First-principles data

Zr2N2O in I4/mmm by r2SCAN → energy of formation -2.36 eV per atom
Mg3Ru in I4/mmm, (100) surface, 10.2 Å film by r2SCAN → mean distance to the nearest neighbour 2.735 Å, shortest distance between two atoms 2.556 Å